Computed values

Hf6MnZn5 in Immm by r2SCAN -> average interband dielectric loss factor ε″ over the 800–2500 nm band 28
Zr6B2CS3 in C2/m by r2SCAN -> average interband dielectric loss factor ε″ over the 800–2500 nm band 9.2
O10Pa4Sr in I4/mmm by r2SCAN -> average interband dielectric loss factor ε″ over the 800–2500 nm band 5.7
AlBaSn in Pnma by r2SCAN -> average interband dielectric loss factor ε″ over the 800–2500 nm band 20
Ag2PSe5 in P1 by r²SCAN+rVV10 -> average interband dielectric loss factor ε″ over the 800–2500 nm band 5.7
Ni2Al5 in P63/mmc by r2SCAN -> average interband dielectric loss factor ε″ over the 800–2500 nm band 46
Al12LaPd6 in R-3m by r2SCAN -> average interband dielectric loss factor ε″ over the 800–2500 nm band 42
Au5Sr in P6/mmm by r2SCAN -> average interband dielectric loss factor ε″ over the 800–2500 nm band 13
CaTi4Rh5 in P4/mmm by r2SCAN -> average interband dielectric loss factor ε″ over the 800–2500 nm band 40
Al2CoPd in P4/mmm by r2SCAN -> average interband dielectric loss factor ε″ over the 800–2500 nm band 9.9
Rh6SnTa in P4/mmm by r2SCAN -> average interband dielectric loss factor ε″ over the 800–2500 nm band 48
Ti5Mn4Ag in P4/mmm by r2SCAN -> average interband dielectric loss factor ε″ over the 800–2500 nm band 41